## rock-salt LaP (Fm-3m)
hybrid DFT (HSE06) results
magnetic moment per atom: 0.00 μB per atom

## TlBaCuO2 (Pnma)
r²SCAN+U results
magnetic moment per atom: 0.00 μB per atom